{"compound": "BaAsH", "space_group": "P2_1/m", "method": "RPA@r2SCAN", "ΔEf [eV atom⁻¹]": -0.85}
{"compound": "MgAuSb", "space_group": "F-43m", "method": "DFT-PBEsol", "ΔEf [eV atom⁻¹]": -0.44}